Simulation summary

When LaSc3O6 in R3 is calculated with GGA-PBEsol, the static dielectric constant is 23.7.

When SrMg2P2 in I4/mmm is calculated with HSE03, the calculated band gap is 1.07 eV.

When LuNbO₄ in P4/nbm is calculated with r2SCAN meta-GGA, the volume is 11.7 Å³ per atom.

When Ti₃Pd in Pm3̄n is calculated with HISS, the calculated band gap is 0.00 eV.

When IrAsSe in P213 is calculated with GGA-PBEsol, the static dielectric constant is 21.6.

When B₅N₂P₂As in Imm2 is calculated with r2SCAN meta-GGA, the calculated smallest direct gap is 1.077 eV.

We ran GGA-PBEsol on ZrCuGeSi in P4/nmm and found that its density of states within about 0.2 eV of the Fermi level is 0.417 states/eV per atom, its shear modulus (Hill average) is 88.65 GPa, its Young's modulus (Hill average) is 218.2 GPa, its elastic constant C11 is 233.9 GPa, its elastic constant C12 is 90.13 GPa and its elastic constant C13 is 93.03 GPa.

When CsSrH₂F in P4/mmm (+3% biaxial strain in (001), no Poisson relaxation) is calculated with r2SCAN meta-GGA (remark: without LO-TO splitting), the highest zone-center phonon frequency is 917 cm⁻¹.

We ran r2SCAN meta-GGA on YAgTiS4 in Imma and found that its volume is 22.1 Å³ per atom.

When 4H-Cu in P6₃/mmc is calculated with LAK (remark: doubtful), the mean Fermi velocity is 10.28 10⁵ m/s.

We ran WC on Mg₂Zn₂SnGeO₈ in C2/m and found that its hole mass (harmonic mean over directions) is 1.609 m_e and its energy of mixing from MgZnSnO4 and MgZnGeO4 in the Imma structure is 9.538 meV/atom.

When LuHBrI in P6₃mc is calculated with vdW-DF, the mean electron effective mass is 0.84 electron masses.

We ran HISS on cubic perovskite SrFeO₃ in Pm3̄m and found that its lowest optical phonon at the zone centre (negative if imaginary) is 171.4 cm⁻¹.

We ran r²SCAN+D3(BJ)-ATM on AgCdScSe₃ in Cm and found that its formation energy is -0.98 eV per atom.

We ran GGA-PBEsol on SrMn2Bi2 in P-3m1 (on the lattice of CaMn2Bi2) and found that its net magnetic moment is 1.55 μB per atom.

When Ga4Al2Sb3P3 in P3m1 is calculated with PET-OMAD-S (machine-learned potential), the lowest optical phonon at the zone centre (negative if imaginary) is 31.89 cm⁻¹, the mean lattice thermal conductivity at 300 K is 11.76 W/(m K), the lattice thermal conductivity across the c axis at 300 K is 13.96 W/(m K), the lattice thermal conductivity along the c axis at 300 K is 7.358 W/(m K) and the mean lattice thermal conductivity at 300 K with a single isotope of each element is 11.96 W/(m K).

When PbCl₄ in I4̄2m (at 1.5 gigapascals) is calculated with HSE06+BSE, the binding energy of the lowest direct exciton is 1.204 eV and the energy of the lowest bright exciton is 2.051 eV.

When ZrNb₂Se₄Te₂ in P3m1 is calculated with DFT-LDA (remark: doubtful: it includes the strain energy of another functional's geometry), the formation energy is -0.83 eV per atom.

When MgZnCd2TeSe3 in Cm is calculated with r2SCAN meta-GGA, the hole mass (harmonic mean over directions) is 0.341 m_e, the highest zone-centre vibration of the computed cell is 297.7 cm⁻¹ and the energy of mixing from MgZnCd2Te4 and MgZnCd2Se4 in the Cm structure is 31.49 meV/atom.

We ran HISS+SOC on BeCd₃S₂Te₂ in Fmm2 and found that its calculated band gap is 1.80 eV.

When Sc₂HfAg in P4/mmm is calculated with r2SCAN meta-GGA, the resistivity from phonons at 300 K (in the basal plane) is 34.37 μΩ cm, the resistivity from phonons at 300 K (along c) is 62.73 μΩ cm, the electron-phonon coupling constant λ is 0.537 and the electrons' mean free path at 300 K is 3.673 nm.

We ran HSE06 hybrid DFT on CsAcSeS in P2/m (remark: doubtful: it includes the strain energy of another functional's geometry) and found that its energy of mixing from CsAcS2 and CsAcSe2 in the R-3m structure is 8.244 meV/atom.

When K₂GeSeTe in P2₁/m is calculated with HSE06 hybrid DFT, the highest zone-centre vibration of the computed cell is 260.7 cm⁻¹.

When wurtzite-stannite Cu₂CdSiSe₄ (+1% uniaxial strain parallel to [010]) is calculated with HSE06 hybrid DFT, the lowest optical phonon at the zone centre (negative if imaginary) is 43.77 cm⁻¹.